DFT results

* Ta5Ru6Pt (Immm): r2SCAN meta-GGA a 4.285 angstrom, lattice parameter b 6.814 angstrom, unit-cell parameter c 12.77 angstrom, density 15.20 g cm⁻³, mean distance to the closest neighbouring atom 2.659 angstrom, separation of the closest pair of atoms 2.610 angstrom
* Hf3Fe8Ga (Cm): DFT (PBEsol) a 8.338 angstrom, lattice parameter b 4.814 angstrom, unit-cell parameter c 8.325 angstrom
* Sr3SiO (Imma), Ge-for-Si substitution (Ge_Si), 1 of 8 replaced: r2SCAN meta-GGA a 7.109 angstrom, lattice parameter b 10.08 angstrom, unit-cell parameter c 7.150 angstrom, average nearest-neighbor distance at the 12-coordinate dopant site 3.577 angstrom, relative change in volume per atom 0.075 %
* MoPd9Ag2 (P4/mmm): r2SCAN meta-GGA a 3.932 angstrom, unit-cell parameter c 11.85 angstrom
* Bi2Sb2Se3Te3, As-for-Se substitution (As_Se) (3-fold site) in a sheet, 1 of 6 replaced: r2SCAN meta-GGA a 4.209 angstrom, lattice parameter b 7.230 angstrom, vertical height h between the lowest and highest atoms 7.719 angstrom, average nearest-neighbor distance at the 3-coordinate dopant site 2.762 angstrom, relative variation of the area per atom -0.925 %
* δ-hafnium mononitride: r2SCAN meta-GGA a 4.525 angstrom; vs observed: a = 4.52 Å (fcc)
* Cd2Hg3ZnSe6 (P3m1): r2SCAN meta-GGA a 4.291 angstrom, unit-cell parameter c 21.20 angstrom
* ScInCrF6 (C2): HSE06 hybrid DFT a 5.847 angstrom, lattice parameter b 9.512 angstrom, unit-cell parameter c 5.976 angstrom
* Ba2Al3 (P-1), Sn-for-Al substitution (Sn_Al) (site 1 of 2), 1 of 18 replaced: r2SCAN meta-GGA a 6.927 angstrom, lattice parameter b 6.929 angstrom, unit-cell parameter c 7.853 angstrom, average nearest-neighbor distance at the 4-coordinate dopant site 2.925 angstrom, relative change in volume per atom 0.843 %
* CdSnZn2O4 (Pm), In substituting for Cd, 1 in 4: r2SCAN+D3(BJ) a 4.804 angstrom, lattice parameter b 3.333 angstrom, unit-cell parameter c 7.211 angstrom, average nearest-neighbor distance at the 4-coordinate dopant site 2.198 angstrom, relative change in volume per atom -0.810 %
* CaMg4Ir (Pmma), Fe-for-Ir substitution (Fe_Ir), 1 of 4 replaced: r2SCAN meta-GGA a 8.679 angstrom, lattice parameter b 4.239 angstrom, unit-cell parameter c 7.582 angstrom, average nearest-neighbor distance at the 9-coordinate dopant site 2.800 angstrom, relative change in volume per atom 0.774 %
* Mg3RhAg2, slab cut parallel to the (101) plane, approximately 9 Å thick, indexed in the unit cell of the ordered structure: DFT (PBEsol) a 3.154 angstrom, lattice parameter b 10.52 angstrom, mean distance to the closest neighbouring atom 2.714 angstrom, vertical height h between the lowest and highest atoms 8.184 angstrom
* chalcopyrite copper gallium telluride (I-42d), Zn-for-Cu substitution (Zn_Cu), 1 of 10 replaced: r2SCAN meta-GGA a 6.057 angstrom, unit-cell parameter c 12.11 angstrom, average nearest-neighbor distance at the 4-coordinate dopant site 2.652 angstrom, relative change in volume per atom 1.595 %
* Ba2Bi2O2Se3 (C2/m), Sn substituting for Bi, 1 in 6: r2SCAN meta-GGA a 14.03 angstrom, lattice parameter b 4.183 angstrom, unit-cell parameter c 9.976 angstrom, mean dopant–nearest-neighbour distance 2.001 angstrom, relative change in volume per atom -0.354 %
* Ba8AgAs5 (I-4), Ge substituting for As (site 1 of 2), 20% Ge: r2SCAN meta-GGA a 10.06 angstrom, unit-cell parameter c 10.09 angstrom, average nearest-neighbor distance at the 8-coordinate dopant site 3.475 angstrom, relative change in volume per atom 0.882 %
* carbon (Fd-3m), substitutional Ga (Ga_C), 1 of 54 replaced: r2SCAN meta-GGA a 3.606 angstrom